DFT results

- NbWReS6 (Cm, #8): PBE+D3(BJ) avg. interlayer spacing 6.013 Å
- alpha-TiO (C2/m), (010) surface, 8.2 Å film: LDA vacuum work function 3.07 eV; vs experiment: TiO (phase not stated): work function 4.7 eV (photoemission spectroscopy)
- PtNiGe2 (Pmc21, #26): PBE mean density of states in a window of roughly ±0.2 eV centred on EF 0.283 states/eV per atom
- MoVS3Te (P3m1, #156), neutral sulfur antisite on the molybdenum site (S_Mo), supercell size: 24 atoms, reference: pure elements: LDA (remark: doubtful: it includes the strain energy of another functional's geometry) defect formation enthalpy ΔHf 3.74 eV
- Cu2CdSnTe2S2 (Fmm2): HSE06 (remark: doubtful: it includes the strain energy of another functional's geometry) energy of mixing ΔE_mix (reference states: Cu2CdSnTe4 and Cu2CdSnS4, both in space group I-42m) 48.36 meV/atom
- CuNiSe2 (P3m1, #156): LDA mean density of states in a window of roughly ±0.4 eV centred on EF 0.560 states/eV per atom
- ordered Cd0.5Hg0.5Te(11-20) surface (P3m1, #156), film 6.9 angstroms in thickness: PBEsol surface formation energy 0.20 J m⁻²
- Mg2AsCl (P3m1, #156), substitutional silicon on the arsenic site (SiAs), at a (0001) biaxial strain of -1.2% (ordered structure's axes), site fraction 1/9: PBE+D3 calculated maximum bandgap in the neighbourhood of the Fermi energy 1.030 eV, calculated E_LUMO − E_HOMO 0.000 eV
- 3C-SiC (F-43m), (110) surface, 9.3 Å film, hydrogen-capped: rSCAN calculated Eg^dir 2.422 eV; vs experiment: bulk SiC (3C, F-43m): smallest direct gap 5.8 eV (X5v-X1c critical point transition, assigned with band calculation, reflectivity)
- L12 MgAg3 (Pm-3m), (111) surface, 4.7 Å film: PBEsol mean density of states in a window of roughly ±0.2 eV centred on EF 0.378 states/eV per atom
- WMoS2Se2 (P-6m2, #187), substitutional chromium on the molybdenum site (CrMo), 1/4 substitution: PBE+D3(BJ) (remark: doubtful) substitution energy 0.93 eV
- LiZnN, (110) film, about 10 Å thick: PBEsol calculated energy band gap 0.69 eV
- Al5GaP3As3 (P31m): r²SCANh (remark: doubtful: it includes the strain energy of another functional's geometry) energy of mixing ΔE_mix (reference states: Ga2PAs and Al2PAs, both in space group P3m1) 4.811 meV/atom
- NbTiO4 (I-4m2), (100) surface, 5.9 Å film: PBE (remark: doubtful: it includes the strain energy of another functional's geometry) surface formation energy 0.73 J m⁻²
- FeCo3(110) surface (Pmmm, #47), film 4.0 angstroms in thickness: PBEsol total magnetic moment per atom 1.88 Bohr magnetons per atom
- K2PtC2(11-20) surface (P-3m1, #164), film 10.2 angstroms in thickness: vdW-DF-C09 ionization potential 2.08 eV
- LaPd2Pt3 (Cmmm, #65): PET-OMat-S (machine-learned potential) bulk modulus B0 150 GPa
- Sr3P4(010) surface (Fdd2, #43), film 8.6 angstroms in thickness: PBEsol E_vac − E_CBM 2.23 eV
- Hg3SeTe2(100) surface (I-4m2, #119), film 9.0 angstroms in thickness: PBEsol E_vac − E_CBM 4.50 eV
- HfPdBi (I4mm), neutral Hf-on-Bi antisite, 27-atom cell, from the pure elements: PET-OMat-S (machine-learned potential) defect formation enthalpy ΔHf -0.59 eV
- GeSb2Te4 (R-3m), (10-11) surface, 3.8 Å film: PBEsol vacuum work function 4.89 eV
- WVO4 (P-6m2, #187), substitutional nitrogen on the oxygen site (N_O) (next to 3 V), 1/16 substitution: PBE+D3(BJ) mean density of states in a window of roughly ±0.4 eV centred on EF 0.235 states/eV per atom, near-EF spin polarization -5.05 %, total magnetization of the cell 2.72 μB, largest local spin magnetic moment μ_spin 0.694 μB
- GaAlNAs (P3m1), (11-20) surface, 3.6 Å film: PBEsol ionization potential 5.51 eV
- AgCuAl2(11-20) surface (R3m, #160), film 8.6 angstroms in thickness: vdW-DF mean density of states in a window of roughly ±0.2 eV centred on EF 0.363 states/eV per atom
- BeZnO2 (P3m1), (11-20) surface, 7.4 Å film: LDA surface formation energy 1.22 J m⁻²
- AlB2N3 (Cm), (010) surface, 6.6 Å film: LDA surface formation energy 1.72 J m⁻²
- ordered Hg0.5Zn0.5Te (P-4m2, #115): PBE calculated E_LUMO − E_HOMO 0.000 eV
- Sn3Se2Te(11-20) surface (P-3m1, #164), film 8.7 angstroms in thickness: r²SCAN surface formation energy 0.18 J m⁻²
- ScInTa2O8 (Cm, #8): r²SCAN (remark: doubtful) harmonic mean of the directional hole effective masses 2.381 mₑ
- ordered Sb2Se1.5Te1.5 (C2/m, #12), nanosheet, thickness of 2 layers: LDA ionization potential 5.16 eV
- corundum-type In2O3(0001) surface, film 7.3 angstroms in thickness: PBE+D3(BJ) ionization potential 6.69 eV; vs experiment: In2O3 (Ia-3): ionisation energy 8.15 eV
- MnCoPb(11-20) surface (P63/mmc, #194), film 4.5 angstroms in thickness: PBE mean density of states in a window of roughly ±0.2 eV centred on EF 0.955 states/eV per atom, near-EF spin polarization -29.12 %, largest local spin magnetic moment μ_spin 3.333 μB